DFT results

1. GeSiO4 (C2221), (110) surface, 5.0 Å film: DFT (PBE) VBM depth below vacuum 8.43 eV
2. rhombohedral boron nitride, nanosheet, 2-layer-thick film: DFT-LDA (remark: doubtful) VBM depth below vacuum 6.28 eV